We ran r²SCAN ΔSCF on r²SCAN+rVV10 geometries on an O atom (in C4H10AlO4; bonded to 2 O) of the adsorbed product of the step O-AlMe(OiPr)* + O3 → O-Al(OiPr)(CH2-OOOH)* (earlier: AlMe2(OiPr) monomer binds at O-H and loses Me as CH4) on α-cristobalite SiO2 (101) with silanol number αOH = 4.9 nm⁻² (single silanols) (adsorption density 0.61 nm⁻²) (remark: not checked against measurements; the product may have lower forms) and found that its initial-state part of the O 1s shift (relative to O bonded to 2 O in gaseous O3) is -4.06 eV.
We ran HSE06 ΔSCF on r²SCAN geometries on a Ga atom (neighbours O at 1.83, 1.83, 1.97 and 2.23 Å; H at 1.70 Å; nearest metal In at 2.94 Å; 1.7 Å from the defect) at an O vacancy holding one H (charge +1; as H on metal; the missing O was bonded to 2 In and 1 Ga; nearest metals Ga at 1.9 Å, In at 2.1 Å, In at 2.7 Å, In at 3.5 Å and In at 3.6 Å) in non-crystalline InGaZnO4 (remark: not checked against measurements; a learned potential made the glass; without the cell's charged background, about 0.2 eV higher per unit of positive charge) and found that its core-level Ga 2p binding-energy shift (relative to its element's mean in the defect-free film) is 0.18 eV.